Computed values

Q: What does DFT-r2SCAN give for K2TlBi3S6 [C2/m]?
A: The average distance d_avg from Tl to the 6 nearest atoms is 3.208 Å and the average distance d_avg from K to the 6 nearest atoms is 3.195 Å.